First-principles data

According to optB88-vdW//r2SCAN+rVV10, the reaction [C4H9S]* + Ru(tmm)(CO)3 → [C4H9S]Ru(tmm)(CO)2* + CO (Ru(tmm)(CO)3 = tricarbonyl(trimethylenemethane)ruthenium) at a full inhibitor layer of butanethiol (bound by BuSH → C4H9S* + ½ H2; 5.7 per nm²), less one molecule per cell, on Ru(0001) (clean surface) (supercell area of 1.57 nm²) (remark: not checked against measurements; from a constrained structure, not a true saddle; the true top may be higher) has a saddle-point energy relative to the isolated reactants of 1.31 eV and an activation energy E<sub>a</sub> referenced to the adsorbed state of 2.00 eV.
According to B2GP-PLYP-D3(BJ)//ωB97X-D3(BJ), the gas-phase dissociation BMeCl → BMe + Cl (remark: not checked against measurements) has a BDE(0 K) of 4.12 eV.
According to PBE0-D3(BJ)//ωB97X-D3(BJ), the pre-reaction complex of the gas-phase ligand exchange Si(OCH<sub>3</sub>)<sub>4</sub> + BH<sub>3</sub> → SiH(OCH<sub>3</sub>)<sub>3</sub> + BH<sub>2</sub>OCH<sub>3</sub> (spin-zero state) (remark: not checked against measurements) has an enthalpy at 298 K with respect to the infinitely separated reactants of -80.8 kJ/mol.
At the LAK ΔSCF on r2SCAN geometries level, an O atom (of a hydroxyl; neighbours Ga at 1.91 Å (which has 5 O), In at 2.32 Å (6 O); H at 0.973 Å; 0.97 Å from the defect) at interstitial H (charge +1; as a hydroxyl; nearest metals Ga at 2.4 Å, In at 2.7 Å, Ga at 2.8 Å, Ga at 3.0 Å and In at 3.2 Å) in amorphous In-Ga oxide (In:Ga = 2:1) (remark: a learned potential made the glass; without the cell's charged background, about 0.2 eV higher per unit of positive charge) shows an O 1s chemical shift in binding energy, referenced to the average of all O sites in the defect-free film of 1.35 eV.